r2SCAN meta-GGA predicts that neutral oxygen in an interstitial position (O_i) in ordered Sc0.5In0.5N (P3m1) (36-atom simulation cell) has a maximum change in position of a host atom of 0.674 Å. DFT (PBEsol) gives a neutral barium interstitial (Ba_i) in As9 Ba7 Ga4 (Pmmn) (40-atom simulation cell) a maximum change in position of a host atom of 0.913 Å. DFT (PBEsol) gives neutral oxygen in an interstitial position (O_i) in Mo1 N1 (P6_3/mmc) (32-atom simulation cell) a maximum change in position of a host atom of 0.327 Å. DFT (PBEsol) predicts that neutral fluorine in an interstitial position (F_i) in Ge1 Si2 (P-3m1) (24-atom simulation cell) has a maximum change in position of a host atom of 0.273 Å. PBE+D3(BJ) predicts that a neutral H interstitial in 2H-MoSe2 (P63/mmc) (24-atom cell) has a maximum change in position of a host atom of 0.053 Å. DFT (PBEsol) predicts that neutral oxygen in an interstitial position (O_i) in C2 N3 Ti5 (R-3m) (40-atom simulation cell) has a maximum change in position of a host atom of 0.211 Å. PBE+D3(BJ) gives a neutral selenium interstitial (Se_i) in 2H-WSe2 (24-atom simulation cell) a maximum change in position of a host atom of 1.700 Å. r2SCAN meta-GGA predicts that a neutral S interstitial in lautite (CuAsS) (Pnma) (24-atom cell) has a maximum change in position of a host atom of 1.059 Å. r2SCAN meta-GGA predicts that neutral copper in an interstitial position (Cu_i) in chalcopyrite AgInSe2 (I-42d) (32-atom simulation cell) has a maximum change in position of a host atom of 0.220 Å. r2SCAN meta-GGA gives neutral nitrogen in an interstitial position (N_i) in ThCr2Si2-type YIr2Si2 (25-atom simulation cell) a maximum change in position of a host atom of 0.436 Å. r2SCAN meta-GGA gives neutral hydrogen in an interstitial position (H_i) in rutile GeO2 (24-atom simulation cell) a maximum change in position of a host atom of 0.229 Å. DFT (PBEsol) gives a neutral Au interstitial in AuIn2 (Fm-3m) (24-atom cell) a maximum change in position of a host atom of 0.070 Å. DFT (PBE) gives neutral carbon in an interstitial position (C_i) in face-centered cubic Au (27-atom simulation cell) a maximum change in position of a host atom of 0.096 Å. r2SCAN meta-GGA predicts that neutral lithium in an interstitial position (Li_i) in BCT-ZnO (32-atom simulation cell) has a maximum change in position of a host atom of 0.306 Å. r2SCAN meta-GGA gives a neutral fluorine vacancy (V_F) (4-fold site) in perovskite NaMgF3 (Pnma) (40-atom simulation cell) a maximum change in position of a host atom of 0.070 Å. r2SCAN meta-GGA gives neutral nitrogen in an interstitial position (N_i) in Co (Fm-3m) (27-atom simulation cell) a maximum change in position of a host atom of 0.103 Å. DFT (PBE) gives neutral lithium in an interstitial position (Li_i) in ordered Hf0.25Ti0.75O2 (P2) (24-atom simulation cell) a maximum change in position of a host atom of 0.160 Å. r2SCAN meta-GGA gives a neutral Xe interstitial in BeCd3Zn2S6 (P3m1) (36-atom cell) (remark: doubtful: the cells may differ in a second way, such as a distortion that only some of them made, so their differences needn't come from the stated change) a maximum change in position of a host atom of 2.258 Å. DFT (PBE) predicts that a neutral silicon interstitial (Si_i) in O2 Si1 (I-4) (36-atom simulation cell) has a maximum change in position of a host atom of 1.320 Å. DFT (PBEsol) predicts that a neutral C interstitial in Zr2Al (I4/mcm) (under -0.8% of biaxial strain in the (001) plane, 24-atom cell) has a maximum change in position of a host atom of 0.211 Å. DFT (PBEsol) gives neutral hydrogen in an interstitial position (H_i) in Ga1 In1 O3 (R32) (40-atom simulation cell) a maximum change in position of a host atom of 0.238 Å. r2SCAN meta-GGA gives a neutral lithium interstitial (Li_i) in body-centered cubic Li (54-atom simulation cell) a maximum change in position of a host atom of 1.002 Å. DFT (PBEsol) predicts that a neutral Cu interstitial in Mg5S4Te (R-3m) (30-atom cell) has a maximum change in position of a host atom of 0.196 Å. r2SCAN meta-GGA gives a neutral S interstitial in ZrSiS (P4/nmm) (24-atom cell) a maximum change in position of a host atom of 1.478 Å. r2SCAN meta-GGA gives a neutral oxygen interstitial (O_i) in ordered Sn0.25Si0.75O2 (Cmmm) (24-atom simulation cell) a maximum change in position of a host atom of 0.697 Å. DFT (PBE) predicts that a neutral chlorine interstitial (Cl_i) in ordered AgBr0.75Cl0.25 (Pm-3m) (32-atom simulation cell) has a maximum change in position of a host atom of 0.962 Å. DFT (PBEsol) gives a neutral H interstitial in RhAl3 (Pm-3m) (32-atom cell) a maximum change in position of a host atom of 0.046 Å. r2SCAN meta-GGA gives a neutral nitrogen interstitial (N_i) in C1 Hf1 N3 Zr3 (R3m) (32-atom simulation cell) a maximum change in position of a host atom of 0.159 Å. DFT (PBE) gives neutral fluorine in an interstitial position (F_i) in Al1 La1 O3 (I4/mcm) (40-atom simulation cell) a maximum change in position of a host atom of 1.308 Å. DFT (PBE) gives a neutral tin interstitial (Sn_i) in kesterite-type Cu2ZnSnS4 (32-atom simulation cell) a maximum change in position of a host atom of 1.884 Å. r2SCAN meta-GGA gives neutral lithium in an interstitial position (Li_i) in Cd1 Pb1 Se1 Te1 (R3m) (28-atom simulation cell) a maximum change in position of a host atom of 0.223 Å. DFT (PBE) predicts that neutral oxygen in an interstitial position (O_i) in ordered Sn0.5Ge0.5 (R-3m) (28-atom simulation cell) has a maximum change in position of a host atom of 0.490 Å.